Calculated properties

formula; symmetry; case; method; remark; association energy (positive means attraction) for Al_Hf⁺ + Zr_Hf⁰ + h⁺ ⇌ (Al_Hf-Zr_Hf)²⁺ [eV]
orthorhombic HfO₂ (hafnium oxide); No. 29; Zr–Al defect pair (ZrHf–AlHf); DFT-HSE06; "the host may rearrange around Al_Hf–Zr_Hf(+2); the host may rearrange around Al_Hf(+1)"; 0.07